With DFT-r2SCAN, we obtain for an O atom (bonded to 4 In; 3.15 Å from the defect) at an O vacancy (charge 0; the missing O was bonded to 2 In, 1 Ga and 1 Zn; nearest metals Ga at 1.3 Å, In at 2.0 Å, In at 2.4 Å, Zn at 2.5 Å and In at 3.5 Å) in amorphous In-Ga-Zn oxide (In:Ga:Zn = 4:1:1) (remark: not checked against measurements; a learned potential made the glass; with the core hole its sign may differ) a ΔE_B(O 1s, initial state) with respect to the pristine-film O average of 0.27 eV and an initial-state O 1s core-level shift (CLS) from the same atom's binding energy in the pristine structure of 0.23 eV.

Calculations on the surface reaction CHCHCCHC(ads) + O(ads) → CCHCCHC(ads) + OH(ads) on Ni(111) with r²SCAN+rVV10//rev-vdW-DF2 (remark: not checked against measurements) yield an energy of reaction with all species adsorbed separately of 0.23 eV.